[r2SCAN+rVV10//rev-vdW-DF2] HCOOH(ad) → CHOH(ad) + O(ad) on EtCp/Rh(111) (EtCp precoverage 1.9 × 10¹⁴ cm⁻²), slab cell with a surface area of 1.57 nm² (remark: the same calculation in rev-vdW-DF2 missed its lab check on clean surfaces' barriers; any barrier to entering the layer is left out; the slab's lower magnetic state isn't used): TS energy vs. gas-phase reactant = 0.10 eV
[optB88-vdW//rev-vdW-DF2] N2O* → NO* + N* on Mo(110) precovered with 10.7 CO/nm², slab cell with a surface area of 1.12 nm² (remark: the same calculation in rev-vdW-DF2 missed its lab check on clean surfaces' barriers; the barrier may be too high, as the path starts above the reactants' lowest state; any barrier to entering the layer is left out): TS energy vs. gas-phase reactant = -0.68 eV
[optB88-vdW//rev-vdW-DF2] the reaction CH3CH2OH* → CH2CH2OH* + H* on Ru(0001) precovered with 0.6 cymene per nm², 1.59 nm² cell, cymene: p-cymene (remark: the same calculation in rev-vdW-DF2 missed its lab check on clean surfaces' barriers; any barrier to entering the layer is left out): TS energy vs. gas-phase reactant = -0.04 eV
[RPBE//rev-vdW-DF2] the reaction Ir(EtCp)(chd)* → Ir(cyclo[C(CH2CH2)CHCHCHCH])(chd)* + H* on Ir(100), chd: 1,3-cyclohexadiene: TS energy vs. gas-phase reactant = 1.20 eV